DFT results

magnesium nickel germanide (Mg3Ni2Ge) (Fd-3m) by r2SCAN meta-GGA → net magnetic moment μ 0.00 μB/atom
ordered K0.5Li0.5Ba0.5Ca0.5H3 (F-43m) by r2SCAN meta-GGA → net magnetic moment μ 0.00 μB/atom
SnSbSe2I (P321) by r2SCAN+rVV10 → net magnetic moment μ 0.00 μB/atom
ScHf3Ni12 (Im-3m) by r2SCAN meta-GGA → net magnetic moment μ 0.00 μB/atom
lutetium bismuth antimonide (Lu4BiSb3) (Pm-3m) by r2SCAN+rVV10 → net magnetic moment μ 0.00 μB/atom
keatite (silicon(IV) oxide) by r2SCAN meta-GGA → net magnetic moment μ 0.00 μB/atom
Ni4Al2Ti9O25 (P21/m) by r2SCAN+U → net magnetic moment μ 0.00 μB/atom
rhodium iridium oxide (RhIr2O6) (P42/mnm) by r2SCAN meta-GGA (remark: the magnetic order is undecided) → net magnetic moment μ 0.00 μB/atom
ScSe (scandium monoselenide) (R3m) by r2SCAN meta-GGA → net magnetic moment μ 0.00 μB/atom
Li2TlCa4InO8 (P2) by r2SCAN+rVV10 → net magnetic moment μ 0.00 μB/atom
TlScGeS4 (P21) by r2SCAN meta-GGA → net magnetic moment μ 0.00 μB/atom
cesium platinum lead telluride (CsPt5PbTe2) (Cmmm) by r2SCAN meta-GGA → net magnetic moment μ 0.00 μB/atom
indium hafnium nitride (InHf29N40) (Cm) by r2SCAN meta-GGA → net magnetic moment μ 0.00 μB/atom
barium tin telluride (Ba3Sn2Te6) (R-3c) by HSE06 hybrid DFT → net magnetic moment μ 0.00 μB/atom
Ta-Ni compound TaNi (P4/nmm) by r2SCAN meta-GGA → net magnetic moment μ 0.00 μB/atom
Li2In2GeSe6 (Cc) by r2SCAN+rVV10 → net magnetic moment μ 0.00 μB/atom
La2CoHfO6 (C2/m) by r2SCAN+U → net magnetic moment μ 0.00 μB/atom
CuPt-ordered Ga0.5Al0.5As (R3m) by HSE06 hybrid DFT → net magnetic moment μ 0.00 μB/atom
RhZr4Te8 (P-3m1) by r2SCAN meta-GGA → net magnetic moment μ 0.00 μB/atom
barium bismuth oxide (Ba4Bi2O) (I4mm) by r2SCAN meta-GGA → net magnetic moment μ 0.00 μB/atom
thallium cadmium telluride (Tl2Cd7Te10) (C2) by r2SCAN+rVV10 → net magnetic moment μ 0.00 μB/atom
YScPd2 (Fm-3m) by DFT-LDA → net magnetic moment μ 0.00 μB/atom
yttrium hafnium nitride (Y3Hf4N8) (R-3m) by r2SCAN meta-GGA → net magnetic moment μ 0.00 μB/atom
tungsten rhenium germanide (WRe2Ge) (Fm-3m) by r2SCAN meta-GGA → net magnetic moment μ 0.00 μB/atom
Zr5TlB8Bi (P-6m2) by r2SCAN+rVV10 → net magnetic moment μ 0.00 μB/atom
calcium copper gallium phosphide (Ca2CuGa3P4) (R3m) by r2SCAN meta-GGA → net magnetic moment μ 0.00 μB/atom
BaSc2TeSe3 (Cmcm) by r2SCAN meta-GGA → net magnetic moment μ 0.00 μB/atom
Gd3Mg2Si3O11N (F222) by r2SCAN meta-GGA (remark: the magnetic order is undecided) → net magnetic moment μ 0.17 μB/atom
CsOs12Si10Sb2 (P4/mmm) by r2SCAN meta-GGA → net magnetic moment μ 0.00 μB/atom
LuW2SiS7 (P312) by HSE06+D3 → net magnetic moment μ 0.00 μB/atom
rhenium gold bismuth antimonide (ReAu5Bi6Sb6) (P-3) by r2SCAN meta-GGA → net magnetic moment μ 0.00 μB/atom
scandium copper silicide (Sc2CuSi2) (P4/mbm) by r2SCAN meta-GGA → net magnetic moment μ 0.00 μB/atom